First-principles data

Task: estimate the rev-vdW-DF2 result for substitutional As at the Al site 5.5 Å below the Al-terminated γ-TiAl(110) surface (4-atom cell indexing) (remark: this method missed its lab check on pure metals).
Answer: substitution energy E_sub with AsH₃ gas minus 3/2 H₂ as the As reservoir and solid Al as the Al reservoir -1.13 eV